RPBE//rev-vdW-DF2 run on cyclo[C(CH(CH3)2)CH2CH2C(CH3)CHCH]* → cyclo[C(CH(CH3)2)CHCH2C(CH3)CHCH]* + H* on Ru(0001) finished: activation barrier from the adsorbed reactant = 0.36 eV, energy of the transition state relative to the gas-phase reactant = 0.43 eV
ωB97M-V without VV10//ωB97X-D3(BJ) run on gaseous MoO2I, name: iododioxomolybdenum finished: dipole moment = 2.17 D
r²SCAN+rVV10 run on isolated slab with 7 metal-atom layers built from bulk P21/c Hf0.5Zr0.5O2 in the (001) orientation, Hf and Zr alternating from plane to plane, clean and uncapped (remark: this method missed its lab check) finished: change from the bulk in the spacing between cation layers 1 and 2 (counted from the face with the higher vacuum level) = 1.6 %, change from the bulk in the spacing between cation layers 2 and 3 (counted from the face with the higher vacuum level) = 1.3 %, change from the bulk in the spacing between cation layers 3 and 4 (counted from the face with the higher vacuum level) = 0.9 %, change from the bulk in the spacing between cation layers 4 and 5 (counted from the face with the higher vacuum level) = 1.0 %, change from the bulk in the spacing between cation layers 5 and 6 (counted from the face with the higher vacuum level) = 1.3 %, change from the bulk in the spacing between cation layers 6 and 7 (counted from the face with the higher vacuum level) = 1.6 %
ωB97M-V//r²SCAN+rVV10 run on Si0.5Ge0.5(100)-(2×1):H (1 H per dimer atom), reaction Si-H* + SiH3Me → Si-SiH2Me* + H2 (SiH3Me = methylsilane), 1.22 nm² supercell (remark: r2SCAN+rVV10 missed its lab check on barriers; one random arrangement of the alloy; other bonds change too) finished: activation barrier (from the adsorbed state) = 2.55 eV, transition-state energy (relative to the separated reactants) = 2.21 eV
optB88-vdW//rev-vdW-DF2 run on CH2OH adsorbed on Al-terminated Al3Ta(110) (remark: the same calculation in rev-vdW-DF2 missed its lab check) finished: formation energy (against CH4(g), H2O(g) and H2(g)) = 0.67 eV
a mean-field microkinetic model on rev-vdW-DF2 (worse than guessing on published processes) run on Mo thermal ALD on Mo(321) with Mo(N(CH3)2)4 as the precursor and H2O as the co-reactant, doses: 10 Pa for 2 s then 100 Pa for 10 s, with 5 s purges (remark: this model missed its lab check; every site acts as a step edge in the model; the model has no sink for the precursor's carbon, so any that stays limits growth; saturation is unsure, as dense layers rebuild the surface; no growth of Mo, with solid C favoured; that may be false, as this functional puts deposition too far uphill) finished: net Mo growth per cycle (100 °C) = 0.00 atoms/nm²
r²SCAN+rVV10 run on strained Si(001)-2x1:H (+1.5% in-plane, negative for compression), reaction C (second layer) + Si (top layer) → C (top layer) + Si (second layer) (direct exchange between the top two layers; the two bonded atoms swap places directly, with no adatom or vacancy to help), 2.44 nm² surface cell finished: zero-point correction to the activation barrier = -0.04 eV, zero-point correction to the reaction energy = 0.09 eV
r2SCAN run on amorphous indium zinc oxide with an atomic In:Zn ratio of 1:3, Zn atom (bonded to 3 O at 1.87 to 1.91 Å), melt-quench model no. 3, without defects (remark: such values missed their lab check; a learned potential made the glass) finished: quadrupole coupling C_Q of ⁶⁷Zn = 51.0 MHz, field-gradient asymmetry η = 0.20
r²SCAN-D4//ωB97X-D3(BJ) run on gas-phase protolysis RhCp(CO)2 + HCOOH → Rh(HCOO)(CO)2 + CpH (remark: the same calculation in ωB97M-V missed its lab check on activation energies; part of the path wasn't followed, so the barrier may be higher) finished: activation enthalpy at 298 K (from separated reactants, singlet path) = 64.9 kJ/mol
r²SCAN on HSE06 geometries run on monoclinic HfO2 [P2_1/c, monoclinic], silicon–nitrogen defect pair (SiHf–NO), charge +2, spin 1/2, on the O site with 3 Hf at a mean 2.08 Å, about C1 symmetry, nucleus: O with 3 Hf at 2.04 to 2.12 Å, 2.61 Å from the atom with the most spin finished: quadrupole coupling eQVzz/h of ¹⁷O = -0.92 MHz, net spin on the atom (in its Voronoi cell) = 0.025 electrons
optB88-vdW//rev-vdW-DF2 run on an adlayer of SiH on Si-terminated tetragonal WSi2(112), 1.24 nm² cell (remark: not checked against measurements; at best metastable in rev-vdW-DF2) finished: mean formation energy per adsorbate (14.5 per nm², against SiH4(g) and H2(g)) = 0.31 eV
harmonic transition-state theory on RPBE//rev-vdW-DF2 run on the reaction AlH2Cl* → AlH2* + Cl* on Ir(111) (remark: the barrier may be far too high, as the path may not begin at the reactant's lowest pose) finished: log10 of the reaction probability per collision from the gas (300 °C) = 0.0
PBEsol + defect scattering theory run on HfSi2 [Cmcm], interstitial Cl (remark: not checked against measurements; a host atom left its site as it relaxed; another form has nearly the same energy) finished: residual resistivity in the dilute limit (averaged over directions) = 61.0 μΩ cm per at.%
PBEsol + Landauer transport run on asymmetric [111] tilt grain boundary in fcc Cu with misorientation angle 19.1° and boundary planes (-1 5 -4)/(-1 2 -1) (remark: the same calculation in r2SCAN missed its lab check; a lower structure may exist; may depend on the cell's size; may not be converged) finished: specific resistance = 0.147 fΩ m², mean electron reflection probability (incident from the (-1 5 -4) grain) = 15.7 %, mean electron reflection probability (incident from the (-1 2 -1) grain) = 13.2 %, Landauer conductance per area = 0.9816 ×10¹⁵ S/m²
transition-state theory on r²SCAN+rVV10 run on clean cobalt (0001) surface, acetylacetone (enol) adsorbed, 0.84 nm² supercell finished: Arrhenius activation energy of molecular desorption (250 °C) = 1.31 eV, log10 of the prefactor of molecular desorption in s⁻¹ (250 °C) = 19.0, log10 of the rate constant of molecular desorption in s⁻¹ (150 °C) = 3.4, log10 of the rate constant of molecular desorption in s⁻¹ (250 °C) = 6.4, log10 of the rate constant of molecular desorption in s⁻¹ (350 °C) = 8.4, log10 of the rate constant of molecular desorption in s⁻¹ (450 °C) = 9.8
ωB97M-V/SMD//B3LYP-D4 run on Ga–P bond cleavage in Ga(OH)2(H2O)-PH2 (a cluster model of GaP) by OH⁻ in aqueous solution, 4 additional explicit water molecules, 1 M etchant, hydrolysis (remark: this method missed its lab check; includes the metal's uptake of water; the metal may hold too few waters) finished: electronic energy of the reactant complex relative to the separated reactants = -133.4 kJ/mol, electronic energy of the intermediate relative to the separated reactants (with the bond broken and no new group other than water on the metal) = -47.0 kJ/mol, electronic energy of the second transition state relative to the separated reactants (H transfer) = -41.9 kJ/mol, electronic energy of the product complex relative to the separated reactants = -122.6 kJ/mol
PBEsol run on H-covered Ge(111), band of the antisymmetric As-H stretch of AsH2 bonded to Ge (one mode per cell) at the reacting site after the step AsH3(g) + H* → AsH2* + H2(g) (at a surface Ge atom), 1.2 nm² cell (remark: the product may have lower forms) finished: harmonic wavenumber = 2099 cm-1
optB88-vdW//r²SCAN+rVV10 run on Co native oxide surface model: wurtzite CoO(0001), 5.7 OH/nm², all bridging, reaction C5H7O2* + H2 → Hacac + H* at a full inhibitor layer of acetylacetone (enol) (bound by Hacac + OH* → C5H7O2* + H2O; 2.8 per nm²), 1.40 nm² supercell (remark: r2SCAN+rVV10 missed its lab check on layers' densities and losses; this method nearly closes the oxide's gap) finished: reaction energy (from the separated reactants to the adsorbed products) = 0.95 eV, reaction energy (from the separated reactants to the separated products) = 1.77 eV, reaction energy (from the separated reactants to the separated products, with the surface annealed) = 1.51 eV, desorption energy of the gaseous product = 0.82 eV
HSE06 run on freestanding 1T-SnS2 monolayer with one Sn vacancy (remark: the same atoms are lower as another defect; depends on the cell's size; not checked against measurements) finished: formation energy when neutral (from α-Sn) = 4.18 eV, formation energy when neutral (Sn-rich) = 4.18 eV, formation energy when neutral (S-rich) = 2.82 eV
r2SCAN run on polar orthorhombic (Pca21) Hf0.5Zr0.5O2, (111) film at -1% biaxial strain, one quasi-random Hf16Zr16O64 cell, single domain, axis 1 the long one and 3 along the polarization as counted from fluorite (remark: not checked against measurements) finished: piezoelectric constant e33 = -1.50 C/m², piezoelectric constant e31 = -1.58 C/m², piezoelectric constant e32 = -1.65 C/m², piezoelectric constant e15 = -0.23 C/m², piezoelectric constant e24 = 0.70 C/m²
a collision-limit estimate on PBE0-D3(BJ) with Lindemann falloff run on gas-phase reaction Al(iPr-amd)I2 → Al(CH3CH(CH3)NC(CH3)NCHCH3)I2 + CH3, iPr-amd: N,N'-diisopropylacetamidinate (remark: not checked against measurements) finished: log10 of an upper bound on the rate constant in s⁻¹ (300 °C, in 100 Pa of N2) = -8.4
LDA run on wurtzite GaN with Zn on 16.7% of the cation sites and Zr on 16.7% of the cation sites, stress-free, one quasi-random Ga32Zn8Zr8N48 cell (remark: not checked against measurements) finished: static permittivity perpendicular to c (at fixed strain) = 11.64, static permittivity along c (at fixed strain) = 15.77
PBEsol on rescaled r²SCAN geometries run on W [Pm-3n], interstitial F, most stable site, F next to 5 W, F taken from HF with release of H2 (remark: not checked against measurements) finished: solution energy (without zero-point energy) = 4.84 eV, solution energy (with zero-point energy from r2SCAN) = 4.80 eV
PBE0-D3(BJ)//ωB97X-D3(BJ) run on gaseous CoBr(CO), name: bromo(carbonyl)cobalt (remark: not checked against measurements) finished: vertical ionization energy = 8.98 eV, adiabatic ionization energy = 8.74 eV, vertical electron affinity = 1.41 eV, adiabatic electron affinity = 1.69 eV, anion vertical detachment energy = 1.89 eV